DFT results

At the SCAN level, PtPbO4 [#109] (remark: doubtful: it includes the strain energy of another functional's geometry) shows an E_form of -0.83 eV/atom.

At the WC level, InHgSbSe [#160] shows an E_form of -0.20 eV/atom.